According to r2SCAN, molybdenum phosphide (Mo8P5) (Pm) has a phonon energy at which the cumulative resistivity at 77 K reaches 50% of its total of 13 meV.
At the PBEsol + spin-orbit coupling level, the Ti-W compound TiW3 (Immm) shows a phonon energy at which the cumulative resistivity at 77 K reaches 50% of its total of 18 meV.
According to r2SCAN, SrPdGeN (P4/nmm) has a phonon energy at which the cumulative resistivity at 77 K reaches 50% of its total of 15 meV.
At the PBEsol + spin-orbit coupling level, half-Heusler ZrNiBi shows a phonon energy at which the cumulative resistivity at 77 K reaches 50% of its total of 8.7 meV.
According to r2SCAN, spinel CuRh2S4 (Fd-3m) has a phonon energy at which the cumulative resistivity at 77 K reaches 50% of its total of 12 meV.
At the r2SCAN level, scandium rhodium silicide (ScRhSi) (Pnma) shows a phonon energy at which the cumulative resistivity at 77 K reaches 50% of its total of 17 meV.
According to r2SCAN, lutetium indium oxide (Lu5In3O) (I4/mcm) has a phonon energy at which the cumulative resistivity at 77 K reaches 50% of its total of 11 meV.
According to r2SCAN, titanium sulfide (Ti5S4) (I4/m) has a phonon energy at which the cumulative resistivity at 77 K reaches 50% of its total of 20 meV.
According to r2SCAN, ε-ZrH2 has a phonon energy at which the cumulative resistivity at 77 K reaches 50% of its total of 13 meV.
According to r2SCAN, SrPdGe3 (I4mm) has a phonon energy at which the cumulative resistivity at 77 K reaches 50% of its total of 12 meV.
According to PBEsol + spin-orbit coupling, A15 Mo3Sn (Pm-3n) has a phonon energy at which the cumulative resistivity at 77 K reaches 50% of its total of 18 meV.
According to r2SCAN, aluminum germanide (Al5Ge) (Cmmm) has a phonon energy at which the cumulative resistivity at 77 K reaches 50% of its total of 11 meV.
According to r2SCAN, the Sm-Zn compound SmZn2 (Imma) has a phonon energy at which the cumulative resistivity at 77 K reaches 50% of its total of 9.8 meV.
According to r2SCAN, V5SiB2 T2 phase has a phonon energy at which the cumulative resistivity at 77 K reaches 50% of its total of 28 meV.
At the PBEsol + spin-orbit coupling level, calcium platinum aluminum germanide (Ca3PtAl3Ge2) (P-62m) shows a phonon energy at which the cumulative resistivity at 77 K reaches 50% of its total of 18 meV.
At the r2SCAN level, SmB2C2 (P4/mbm) shows a phonon energy at which the cumulative resistivity at 77 K reaches 50% of its total of 15 meV.
At the r2SCAN level, hcp Mg (P63/mmc) shows a phonon energy at which the cumulative resistivity at 77 K reaches 50% of its total of 18 meV.
At the r2SCAN level, molybdenum arsenide (Mo5As4) (I4/m) shows a phonon energy at which the cumulative resistivity at 77 K reaches 50% of its total of 17 meV.
According to r2SCAN, half-Heusler MgNiSb has a phonon energy at which the cumulative resistivity at 77 K reaches 50% of its total of 17 meV.
According to r2SCAN, the Mg-Ir-Cu compound Mg4IrCu (I422) has a phonon energy at which the cumulative resistivity at 77 K reaches 50% of its total of 9.8 meV.
According to r2SCAN, Heusler ScPd2Al (Fm-3m) has a phonon energy at which the cumulative resistivity at 77 K reaches 50% of its total of 7.5 meV.
At the r2SCAN level, Ti6CN2 (P42/mnm) shows a phonon energy at which the cumulative resistivity at 77 K reaches 50% of its total of 26 meV.
According to r2SCAN, CrB4 (Pnnm) has a phonon energy at which the cumulative resistivity at 77 K reaches 50% of its total of 25 meV.
At the PBEsol + spin-orbit coupling level, scandium iridium zinc germanide (Sc3IrZn3Ge2) (P-62m) shows a phonon energy at which the cumulative resistivity at 77 K reaches 50% of its total of 9.9 meV.